Computed values

When the reaction O-H* + Hf(NMe2)4 → O-Hf(NMe2)3* + HNMe2 (Hf(NMe2)4 = tetrakis(dimethylamido)hafnium) at a full inhibitor layer of butyltrihydroxysilane (bound by Si(nBu)(OH)3 + H* → SiC4H11O2* + H2O; 2.8 per nm²) on amorphous SiO2 with 4.1 OH per nm² (1.45 nm² cell) is calculated with rev-vdW-DF2//r2SCAN+rVV10 (remark: not checked against measurements; one patch of a glass that a learned potential made; the separated products may be too high; the slab has a lower form), the overall energy change of reaction from isolated reactants to isolated products is -0.71 eV. We ran optB88-vdW//rev-vdW-DF2 on *CH<sub>3</sub>C → *CH<sub>2</sub>C + *H over Mo(110) (remark: not checked against measurements) and found that its ΔE<sub>r</sub> (each adsorbed species calculated separately) is -0.08 eV. We ran r2SCAN+rVV10//rev-vdW-DF2 on dissociation of adsorbed N<sub>2</sub> into 2 adsorbed N atoms on Ru(10-11) (remark: not checked against measurements) and found that its ΔE<sub>r</sub> (each adsorbed species calculated separately) is -1.56 eV. We ran r2SCAN+rVV10 on the reaction Cl* + SiMe3* → SiMe3Cl (ligand's removal by a reducing agent's fragment; following SiMe3Cl → SiMe3* + Cl*; the grafted Si is bonded to three Cu of the surface) on unpassivated Cu(111) surface (lateral cell area of 0.88 nm²) (remark: not checked against measurements) and found that its overall reaction energy, products separated is 1.04 eV, its reaction energy to the adsorbed products, before desorption is 0.47 eV and its E<sub>des</sub> (product) is 0.57 eV.